| compound | symmetry | system | theory | remark | result |
|---|---|---|---|---|---|
| NaLaNiCuAs$_{2}$ | P$\bar{6}$m2, hexagonal | 2 + 2 superlattice | r2SCAN meta-GGA | - | second-order elastic constant C$_{33}$ 53.59 GPa; second-order elastic constant C$_{44}$ 29.18 GPa; ν$_{H}$ 0.237; aggregate compressional wave velocity V$_{P}$ 4.171 km/s; polycrystalline transverse sound velocity 2.448 km/s; Debye temperature (elastic) 296.1 K |
| Au$_{3}$GaTe$_{4}$ | I$\bar{4}$2m, tetragonal | - | r2SCAN meta-GGA | - | formation energy per atom -0.13 eV/atom |
| BaSrAu$_{3}$Al$_{4}$As | P$\bar{4}$m2, tetragonal | 2 + 2 superlattice | GGA-PBEsol | - | cell volume per atom 21.5 Å³/atom |
| NaAgCu$_{2}$Zr$_{2}$S$_{6}$ | Amm2, orthorhombic | 1 + 1 superlattice | HSE06 hybrid DFT | - | calculated electronic band gap 1.43 eV |
| Nb$_{2}$Pd | I4/mcm, tetragonal | - | r2SCAN meta-GGA | - | reflectance (589 nm) 63.61 %; refractive index at 589 nm 3.287; refractive index at 193 nm 1.151; k (193 nm) 2.193 |
| TiMoS$_{2}$Se$_{2}$ | P3m1, trigonal | - | mBEEF | doubtful: it includes the strain energy of another functional's geometry | formation energy per atom -0.91 eV/atom |
| Ti2SeS | P-6m2 | 2 + 2 superlattice | GGA-PBEsol | - | cell volume per atom 15.4 Å³/atom |
| Nb2AgRuIr2Cu2 | Pmmm | 1 + 1 superlattice | r2SCAN meta-GGA | - | density of states within about 0.4 eV of the Fermi energy 0.588 states/eV per atom |
| Cr2CN | P-6m2 | 1 + 1 superlattice | GGA-PBEsol | - | reflectance (589 nm) 65.75 %; refractive index at 589 nm 3.530; refractive index at 193 nm 2.266; k (193 nm) 2.520 |
| SnSeS | P3m1 | 2 + 2 superlattice | rev-vdW-DF2 | - | CBM effective mass 0.29 m0 |
| RuPt$_{4}$Au | Amm2, orthorhombic | - | PET-OMat-S (machine-learned potential) | - | bulk modulus B 221 GPa |
| La2Pd4Sb2AsP | P21/m | 2 + 2 superlattice | GGA-PBEsol | - | density of states within about 0.4 eV of the Fermi energy 0.378 states/eV per atom |